compound & space group & system & theory & remark & result \\
\hline
A15 Nb3Te & - & - & PBEsol & - & ν_VRH 0.277; aggregate compressional wave velocity VP 5.725 km s⁻¹; isotropic aggregate VS 3.178 km s⁻¹; θD from elastic constants 403.6 K \\
ZnPdRhFe & F-43m & (110) surface plane, thickness t = 8.4 Å & PBEsol & doubtful & electron spin polarization in an energy window around EF -62.60 % \\
TiMo2Si2Ge4 & C2 & - & PET-OMat-S (machine-learned potential) & - & G_VRH 108.7 GPa; VRH Young's modulus 264.5 GPa; maximum zone-centre vibrational frequency of the computational cell 355.5 cm^-1; mixing energy relative to TiMo2Ge6 and TiMo2Si6 in the C222 structure 25.44 meV/atom; ν_VRH 0.216; aggregate compressional wave velocity VP 6.439 km s⁻¹ \\
VAlO4 & F-43m & Ru on the vanadium site, 1 of 4 replaced & HSE06 & - & ΔE_sub 7.6 eV \\
AuScBaS3 & Cmcm & (110) surface plane, thickness t = 7.6 Å & HSE06 & - & conduction band minimum below the vacuum level 2.9 eV \\
Ni4Ti4Ge3Si5 & Pm & - & r2SCAN & - & density of states N(E) averaged over approximately EF ± 0.4 eV 0.594 states/eV per atom \\
Pb3MgS3Se & P1 & neutral missing Mg atom, supercell size: 32 atoms & r2SCAN & - & average outward relaxation of the first-neighbor shell around the defect 0.272 angstrom; displacement d_max of the most displaced host atom 0.395 angstrom \\
Ca2GeO4 & Fddd & - & HSE12 & - & computed widest DOS gap near the Fermi level EF 5.937 eV; computed energy gap between occupied and unoccupied states 5.937 eV \\